Simulation summary

rev-vdW-DF2//r2SCAN+rVV10 gives the reaction O-H* + HfCl4 → O-HfCl3* + HCl at a full inhibitor layer of methanethiol (bound by MeSH + OH* → CH3S* + H2O; 3.3 per nm²) on a-HfO2 with an OH site density of 6.7 sites/nm² (1.19 nm² cell) (remark: not checked against measurements; one patch of a glass that a learned potential made) a transition-state energy (relative to the separated reactants) of -0.76 eV, an activation barrier (from the adsorbed state) of 0.51 eV, a shift of the transition-state energy by the inhibitor (inhibited less uninhibited surface, each at its best site) of 0.56 eV, a reaction energy (from the separated reactants to the adsorbed products) of -1.19 eV and a reaction energy (from the separated reactants to the separated products) of -0.76 eV.

transition-state theory on optB88-vdW//r2SCAN+rVV10 predicts that the reaction C5HF6O2* + H2 → Hhfac + H* at a full inhibitor layer of hexafluoroacetylacetone (enol) (bound by Hhfac → C5HO2F6* + ½ H2; 2.8 per nm²) on pristine (100) surface of TiN (1.78 nm² cell, gas at 10 Pa) (remark: r2SCAN+rVV10 missed its lab check on layers' densities and losses; a higher saddle may lie on the way; an unconfirmed saddle; an upper limit; its electronic state is in doubt; other bonds change too; the loss may only thin the layer) has a log10 of the net rate per site in s⁻¹, ignoring competing reactions (150 °C) of -24.0, a log10 of the net rate per site in s⁻¹, ignoring competing reactions (250 °C) of -17.6, a log10 of the net rate per site in s⁻¹, ignoring competing reactions (350 °C) of -13.3 and a log10 of the net rate per site in s⁻¹, ignoring competing reactions (450 °C) of -10.2.

r2SCAN+rVV10 predicts that H2 adsorbed on methylated amorphous SiO2 (a model of SiOCH), with 2.8 Si-CH3 and 1.4 OH per nm², carrying the product of O-H* + Ru(acac)2(CO)2 → O-Ru(acac)(CO)2* + Hacac (1.45 nm² cell) (remark: one patch of a glass that a learned potential made; the slab may have a lower form) has a shortest distance from the molecule's H to the surface's Ru of 1.75 Å, an elongation of the molecule's most stretched H-H bond on adsorption of 13 % and a net Bader charge of the adsorbed molecule of 0.04 e.

rev-vdW-DF2//r2SCAN+rVV10 gives the reaction C6H5S* + H2O → PhSH + OH* at a full inhibitor layer of benzenethiol (bound by PhSH → C6H5S* + ½ H2; 1.9 per nm²) on bare Ru(0001) surface (1.57 nm² cell) (remark: r2SCAN+rVV10 missed its lab check on layers' densities and losses) an activation barrier (from the adsorbed state) of 1.04 eV, a transition-state energy (relative to the separated reactants) of 0.71 eV, a reaction energy (from the separated reactants to the adsorbed products) of 0.70 eV, a reaction energy (from the separated reactants to the separated products) of 3.53 eV, a reaction energy (from the separated reactants to the separated products, with the surface annealed) of 3.42 eV and a desorption energy of the gaseous product of 2.83 eV.

transition-state theory on rev-vdW-DF2//r2SCAN+rVV10 gives the reaction C3H7Si* → C3H7* + Si* at a full inhibitor layer of trichloro(propyl)silane (bound by Si(nPr)Cl3 → SiC3H7* + 3 Cl*; 1.3 per nm²) on bare W(110) surface (1.48 nm² cell) (remark: r2SCAN+rVV10 missed its lab check on layers' densities and losses; the product can fall back, so it assumes a further step that takes 1 s; the products may lie far above their lowest places; with estimated vibrations) a log10 of the net rate per site in s⁻¹, ignoring competing reactions (150 °C) of -13.3, a log10 of the net rate per site in s⁻¹, ignoring competing reactions (250 °C) of -10.8, a log10 of the net rate per site in s⁻¹, ignoring competing reactions (350 °C) of -9.1 and a log10 of the net rate per site in s⁻¹, ignoring competing reactions (450 °C) of -7.8.

transition-state theory on rev-vdW-DF2//r2SCAN+rVV10 predicts that the reaction Ir(MeCp)(chd) → C12H14Ir* + H* (by C-H scission; Ir(MeCp)(chd) = (1,3-cyclohexadiene)(methylcyclopentadienyl)iridium) at a full inhibitor layer of aniline (bound by aniline → C6H6N* + ½ H2; 5.4 per nm²) on bare Cu(111) surface (1.48 nm² cell, gas at 10 Pa) (remark: not checked against measurements; a surface atom is drawn up, over an unknown barrier; from a constrained structure, not a true saddle; with estimated vibrations) has a Arrhenius activation energy of the reaction from the adsorbed state (250 °C) of 2.67 eV, a log10 of the rate constant of the reaction from the adsorbed state in s⁻¹ (250 °C) of -12.3 and a log10 of the reaction probability per collision (250 °C) of -27.3.